Computed values

formula & space group & system & functional & remark & result \\
\hline
amorphous oxide with a metal composition of In:Ga:Zn = 2:1:3 & - & O atom (bonded to 4 In and 1 Zn; to 3 In and 1 Zn without the defect; 3.55 Å from the defect) at an O vacancy (charge +2; the missing O was bonded to 2 In and 2 Zn; nearest metals In at 2.3 Å, In at 2.6 Å, Zn at 2.7 Å, Zn at 3.0 Å and Zn at 3.1 Å) & r2SCAN meta-GGA & not checked against measurements; a learned potential made the glass; without the cell's charged background, about 0.2 eV higher per unit of positive charge; with the core hole its sign may differ & O 1s BE shift (initial state only) vs. mean O BE of the defect-free film 0.22 eV; initial-state oxygen 1s core-electron binding energy minus that of the same atom without the defect 0.28 eV \\
monoclinic hafnium oxide & - & La-Ta pair (La_Hf–Ta_Hf), charge -1, spin 1/2, about C1 symmetry, nucleus: O with 3 Hf at 2.07 to 2.34 Å, 1 Ta at 2.25 Å and 1 O at 2.38 Å, 2.25 Å from the atom with the most spin & PBEsol on HSE06 geometries & the sign means little, as η is near 1 & ¹⁷O NQCC 1.30 MHz \\
gas-phase dissociation SePh2 → SePh + Ph & - & - & B2GP-PLYP-D3(BJ)//ωB97X-D3(BJ) & not checked against measurements & energy required to break the bond at T = 0 K 3.18 eV \\
BN (boron nitride) & F-43m, cubic & vanadium-for-B substitution, charge 0, spin 1, about Td symmetry, nucleus: N with 4 B at 1.54 to 1.57 Å, 3.98 Å from the atom with the most spin, mean of 12 alike & HSE06 hybrid DFT & - & ¹⁴N Fermi contact hyperfine constant 0.31 MHz; ¹⁴N dipolar HFCC A_dip (A∥ = A_iso + 2A_dip) 0.10 MHz; quadrupolar coupling constant CQ for nitrogen-14 -0.37 MHz; asymmetry parameter of the electric-field-gradient (EFG) tensor 0.09; site spin magnetisation (Voronoi-cell integration) 0.001 electrons \\
MgAl₂O₄ (amorphous) & - & one Ne atom, site of lowest insertion energy in one supercell, nearest atom of the unperturbed glass 2.46 Å from its center, tightest contact Ne–O 2.58 Å & PBE0-D3(BJ) on r²SCAN+rVV10 geometries & not checked against measurements; a learned potential made the glass & ΔE_sol (free gas → dissolved state, negative if exothermic) 0.43 eV \\
reaction [Y(H₂O)₈]³⁺ + C₂H₄O₇P₂⁴⁻ = [Y(C₂H₄O₇P₂)(H₂O)₄]⁻ + 4 H₂O in water & - & ligand, in any protonation state: 1-hydroxyethane-1,1-diphosphonate & PBE0-D3(BJ)/SMD//B3LYP-D4 with no outer waters & the same calculation in ωB97M-V/SMD missed its lab check; the method's mean absolute error on like measurements is 10.0 log units & log₁₀ K_bind (25 °C) 37.2 \\
Ru(0001) (clean surface) & - & C atom (bonded to H, 2 C and Ru; one of 4 alike) of intact adsorbed tricarbonyl(1,3-cyclohexadiene)ruthenium, adsorbed at a surface density of 0.99 × 10¹⁴ per cm² & r²SCAN ΔSCF on r²SCAN+rVV10 geometries & not checked against measurements; at best metastable, as a reacted form is lower & initial-state part of the C 1s shift (relative to C bonded to H, 2 C and Ru in gaseous Ru(chd)(CO)3, a mean over 4 such atoms, after adding the adsorbate-free surface's work function) 0.61 eV \\
bare β-Si3N4(0001) & - & Cl atom (in Cl2HSi; bonded to Si) of reacted SiHCl3 (split into Cl2HSi (on N and Si) and Cl (on Si)), coverage 0.67 per nm² & r²SCAN on r²SCAN+rVV10 geometries & the surface is metastable, as it has a lower form; other products may be lower & Q_Bader of Cl (ground state) -0.73 e; Cl Bader charge (core-hole state, incl. hole charge) 0.03 e; core-hole-induced increase in the adsorbate's Bader electron count (overestimates CT) 0.21 \\